* C in Si(001) at −3% strain under Cl at Δμ = −0.27 eV: LDA surface energy 0.602 J/m², clearing potential -0.977 eV, distance to a phase boundary 0.71 eV, segregation energy -0.281 eV